Calculated properties

We ran HSE06 on cubic BaTiO3 [Pm-3m] (started as Pm-3m) (remark: doubtful: it includes the strain energy of another functional's geometry) and found that its relative energy E_rel (reference: P4mm structure) is 10.14 meV/atom.

We ran MACE-MPA-0+D3(BJ) (machine-learned potential) on cubic perovskite lead titanium oxide (Pmmm prior to relaxation) and found that its relative energy E_rel (reference: P4mm structure) is 17.70 meV/atom.

When barium zirconium titanium oxide (Ba2ZrTiO6) [P4mm] (space group Cm before optimization) is calculated with PBE, the relative energy E_rel (reference: P4mm structure) is 0.00 meV/atom.